1. CaScPt2Ga2 [P-3m1]: HSE06 hybrid DFT (remark: doubtful: it includes the strain energy of another functional's geometry) formation enthalpy -1.08 eV per atom
2. Nb2Si3C5 [P3m1]: MN12-L DOS near EF (about ±0.4 eV) 0.335 states/eV per atom
3. rock-salt PbSe [Fm-3m], Te substituting for Pb, 1 in 16: DFT (PBEsol) (remark: doubtful) substitutional energy 1.64 eV
4. TaWMo3S10 [Cm], atomically thin sheet, 1 layer: r2SCAN+D3(BJ) formation enthalpy -1.00 eV per atom